Computed values

GGA-PBEsol predicts that Heusler GaNbNi2 in Fm-3m, no. 225 has a volume of 12.9 Å³/atom.

PET-OMAD-S (machine-learned potential) gives Y3PtZn3Si2 in P-62m a volume of 18.6 Å³/atom.